DFT results

hybrid DFT (HSE06) run on LiAgCrO4 (I-4), ε_[001] = +2.4%, uniaxial finished: average transverse strain = -1.105 %
HSE12s run on Fe4Co4SiGe3 (Cm) (remark: doubtful: the cells may be in different spin or electronic states, so their differences needn't come from the stated change) finished: density of states within about 0.4 eV of the Fermi energy = 0.201 states/eV per atom, spin polarization near E_F = 7.54 %
PET-OMat-S (machine-learned potential) run on NaYIn2Br6 (R3) finished: second-order elastic constant C44 = 6.69 GPa, ν_H = 0.328, polycrystalline longitudinal sound velocity = 2.353 km/s, S-wave velocity of the polycrystalline material = 1.190 km/s, Debye temperature derived from elastic moduli = 120.0 K
SCAN+rVV10 run on MgHfTiO5 (Cmc21), biaxial ε_∥ = +1.6%, (001) plane finished: calculated minimum vertical band gap = 3.663 eV
hybrid DFT (HSE06) run on Cs2NiBrCl5 (I4mm) finished: length of lattice vector a = 7.465 Å, lattice constant c = 10.26 Å, density = 3.379 g cm⁻³, avg. NN distance r_NN = 2.568 Å, minimum first-shell coordination distance d_min of Br = 2.377 Å, maximum distance from Br to its first-shell neighbors = 2.377 Å
vdW-DF3-opt1 run on Si2SO3 (C2), ordered, space group C2, 54% unlike pairs finished: calculated E_g = 4.54 eV
DFT (PBEsol) run on BaPdF5 (Immm) finished: calculated E_g = 0.00 eV
DFT (r2SCAN) run on HgAt (Fm-3m) finished: density = 9.435 g cm⁻³, avg. NN distance r_NN = 3.306 Å, length of lattice vector a = 6.612 Å, avg. NN distance at the Hg site (6 neighbors) = 3.306 Å
vdW-DF-cx run on Rb2MgHgF6 (Fm-3m) finished: calculated E_g = 3.43 eV
hybrid DFT (HSE06) run on Hf2NbVO8F2 (Cm), 4 GPa finished: calculated E_g = 4.62 eV
DFT (r2SCAN) run on Zr4MoN4 (I4/m) finished: R(589 nm) = 52.94 %, real refractive index (589 nm) = 3.016, k at 589 nm = 3.083, real refractive index (193 nm) = 2.266, k at 193 nm = 1.587
HISS run on LuIrFeB2 (I-4m2) finished: calculated E_g = 0.00 eV
PET-OMat-S (machine-learned potential) run on Li2Lu2Pd2PbSi (R3m) finished: modulus of rigidity (Hill average) = 36.74 GPa, VRH-averaged elastic modulus E = 96.52 GPa, second-order elastic constant C11 = 148.8 GPa, second-order elastic constant C12 = 64.01 GPa, second-order elastic constant C13 = 46.44 GPa, second-order elastic constant C33 = 164.7 GPa
DFT (r2SCAN) run on Nb4ZrB6 (Cmmm) finished: average volume per atom = 11.1 Å³/atom
DFT (PBEsol) run on CdZn2SeTe2 (P3m1) finished: average volume per atom = 27.9 Å³/atom
rVV10 run on C2H6Cd (P21/c) finished: electron effective mass = 0.90 m0
RPA@r²SCAN run on WN (P63/mmc) finished: ΔH_f = -0.05 eV/atom; vs measured: WN (phase not stated): formation enthalpy -24 kJ/mol, or -0.124 eV/atom
evGW0@r²SCAN run on Na3TaF8 (C2/c), biaxial ε_∥ = -2%, (100) plane finished: calculated minimum vertical band gap = 10.11 eV
DFT (PBEsol) run on MgCd2Hg2Te5 (Imm2) finished: average volume per atom = 34.2 Å³/atom
rMS-RPBEl run on Fe7Si2O12 (C2/c) finished: net magnetic moment μ = 1.43 μB/atom
MACE-MPA-0 (machine-learned potential) run on Ga4NP2As (P3m1) finished: average volume per atom = 19.3 Å³/atom
DFT (r2SCAN) run on Pd5SnP (P4/mmm) finished: second-order elastic constant C33 = 243.8 GPa, second-order elastic constant C44 = 40.73 GPa, ν_H = 0.379, polycrystalline longitudinal sound velocity = 4.747 km/s, S-wave velocity of the polycrystalline material = 2.095 km/s, Debye temperature derived from elastic moduli = 281.5 K
DFT (r2SCAN) run on Heusler MnCo2Si (Fm-3m), +2% biaxial strain in the (111) plane, other dimensions held finished: density of states within about 0.2 eV of the Fermi energy = 0.297 states/eV per atom, ⟨v_F⟩ = 5.448 10⁵ m/s, spin polarization near E_F = 94.73 %, largest local spin magnetic moment μ_spin = 3.209 μB, energy relative to the unstrained structure = 14.95 meV atom⁻¹, mean in-plane stress σ_∥ (positive = tensile) = 10.41 GPa; vs measured: unstrained MnCo2Si (Heusler, Fm-3m): ordered moment 3.57 μB (for Mn)
rVV10 run on HfTaTeSSe2 (Pm), biaxial ε_∥ = +2.4%, (001) plane finished: average volume per atom = 25.5 Å³/atom